Task: estimate the PBEsol result for trigonal GeZrCSn (P3m1).
Answer: formation energy per atom 0.40 eV/atom

Task: estimate the SevenNet-0 (machine-learned potential) result for monoclinic MgSnZn2O4 (C2/m) (pressure: 8 GPa).
Answer: cell volume per atom 11.1 Å^3/atom